DFT results

compound	space group	case	theory	remark	result
gas-phase reaction CH3C(CH2)NCCH2 → CH2CCH2 + CH2CNH	-	-	ωB97M(2)//PBE0-D3(BJ)	not checked against measurements	ΔrH(298 K) 140.0 kJ mol⁻¹
Si(100) 2×1 with both atoms of every dimer bearing one Cl	-	etch step (*Ge)(*Si)(*SiCl)SiCl → the surface without it + SiCl2(g) (SiCl2 leaving, with its neighbour's Cl; Ge in place of one of the site's Si neighbours), 1.18 nm² cell	RPBE//r²SCAN+rVV10	r2SCAN+rVV10 missed its lab check on desorption; for the first to leave a perfect terrace	energy change of reaction through to fully separated products 3.78 eV; desorption energy of the product molecule -0.43 eV
reaction MoI₃(g) → MoI₂(g) + I(g)	-	-	B2GP-PLYP-D3(BJ)//ωB97X-D3(BJ)	not checked against measurements	bond cleavage energy at 0 K 2.79 eV
silica	No. 152	α-quartz structure, in compression along [0001], other stresses relaxed	r2SCAN meta-GGA	-	relative volume change at 0.8% compressive strain -0.6 %; relative volume change at 2% compressive strain -1.4 %; relative volume change at 4% compressive strain -2.6 %; relative volume change at 6% compressive strain -3.4 %; relative volume change at 8% compressive strain -4.2 %; relative volume change at 10% compressive strain -4.6 %
ferroelectric LiTaO3	R3c	interstitial Ti, with the pure elements as reservoirs	r²SCAN with HSE06 band edges	a lower state may be missing; the guest may have taken a host atom's site; not checked against measurements	E_form (EF at midgap) -5.71 eV; equilibrium charge state for a mid-gap Fermi level 4 e
S_Mo in free-standing monolayer 2H-MoS₂ under 2% biaxial compressive strain	-	-	rev-vdW-DF2	not checked against measurements	formation energy when neutral (from α-S and bcc Mo) 6.51 eV; E^f(q = 0) at the Mo-rich limit 7.83 eV; E^f(q = 0) at the S-rich limit 3.87 eV
gaseous IrF3(NH2)	-	name: amidotrifluoroiridium	r²SCAN-D4//ωB97X-D3(BJ)	not checked against measurements; a ground state's spin is unsure	IE_ad 9.98 eV
W(110) (clean surface)	-	HfI4 adsorbed on a full inhibitor layer of trimethoxy(propyl)silane (bound by Si(nPr)(OMe)3 → SiC5H13O2* + CH2O* + ½ H2; 2.0 per nm²), less one molecule per cell,, 1.48 nm² cell	transition-state theory on rev-vdW-DF2//r²SCAN+rVV10	not checked against measurements; its electronic state is in doubt; the reference layer relaxed to a lower form; with estimated vibrations	Arrhenius activation energy for molecular desorption (250 °C) 4.02 eV; base-10 logarithm of the rate constant for desorption of the intact molecule in s⁻¹ at 150 °C -29.1; base-10 logarithm of the rate constant for desorption of the intact molecule in s⁻¹ at 250 °C -20.0; base-10 logarithm of the rate constant for desorption of the intact molecule in s⁻¹ at 350 °C -13.7
gaseous ZnCl(NSi2H6)⁻	-	doublet, anion of: chloro(disilylamido)zinc	ωB97X-D3(BJ)	-	energy of zero-point vibrations 1.551 eV
O₂ on fluorinated monoclinic HfO₂(001) with F_br at 7.6 nm⁻²	-	coverage 0.95 per nm², intact	rev-vdW-DF2//r²SCAN+rVV10	not checked against measurements; one of several forms of this termination; the surface is metastable, as it has a lower form	E_ads (negative for stable adsorption) -0.19 eV
N on O's site in amorphous In-Ga-Zn oxide (In:Ga:Zn = 4:2:3)	-	charge +1, as N bonded to an O, with O bonded to In at 2.15 Å, Ga at 2.33 Å, In at 2.58 Å, and N bonded to In at 2.08 Å, In at 2.22 Å, In at 2.25 Å	r2SCAN meta-GGA	a learned potential made the glass	O–N bond length 1.524 Å; highest harmonic LVM wavenumber of the defect in a rigid host 740 cm-1; Bader partial charge on that oxygen -0.91 e; Bader partial charge on that nitrogen -0.85 e
gallium phosphide	-	P vacancy, charge +2, spin 1/2, about C3v symmetry, nucleus: Ga with 4 P at 2.35 to 2.40 Å, 3.66 Å from the atom with the most spin, mean of 6 alike	DD-PBE0 on HSE06 geometries	this charge is never the stable one	site spin magnetisation (Voronoi-cell integration) 0.006 electrons